formula & space group & case & functional & remark & highest Γ-point phonon frequency [cm^-1] \\
\hline
AlGaO$_3$ & R3c & under uniaxial strain of -1% in the [0001] direction & SevenNet-l3i5 (machine-learned potential) & without LO-TO splitting & 690 \\
CdCaBr$_4$ & P2/m & - & PBE+D3(BJ) & without LO-TO splitting & 224 \\